{"formula": "CoTeBr", "sg": "P21/m", "xc": "rev-vdW-DF2", "formation energy [eV/atom]": -0.40}
{"formula": "hafnium vanadium carbide (HfV₂C₂)", "sg": "Immm", "xc": "RPA@r2SCAN", "formation energy [eV/atom]": -0.67}